DFT (r2SCAN) run on AuMgAs (space group P6₃mc, no. 186) finished: formation energy from the elements = -0.44 eV/atom
DFT (r2SCAN) run on Al₆AuCa (space group P4/mmm, no. 123) finished: formation energy from the elements = -0.32 eV/atom
r2SCAN+rVV10 run on Sn₄As₃Se (space group C2/m, no. 12) finished: formation energy from the elements = -0.16 eV/atom
DFT (r2SCAN) run on VWIr6 (space group P4/mmm) finished: formation energy from the elements = -0.43 eV/atom
DFT (r2SCAN) run on SrThCu2Ge2 (space group P-3m1) finished: formation energy from the elements = -0.64 eV/atom
DFT (r2SCAN) run on NiAuBi3 (space group C2/m) finished: formation energy from the elements = 0.03 eV/atom
DFT (r2SCAN) run on NbC (space group P63/mmc) finished: formation energy from the elements = -0.62 eV/atom; vs experiment: NbC (B1, Fm-3m): formation enthalpy = -33.7 kcal/mol (298 K)
r2SCAN+rVV10 run on Ag2InSnTe4 (space group I-42m) finished: formation energy from the elements = -0.18 eV/atom